DFT results

At the B2GP-PLYP-D3(BJ)//ωB97X-D3(BJ) level, the gas-phase dissociative ionization e⁻ + ZrCpBr2 → ZrBr2 + Cp⁺ + 2 e⁻ (remark: not checked against measurements) shows a 0 K thermochemical threshold energy of 13.14 eV.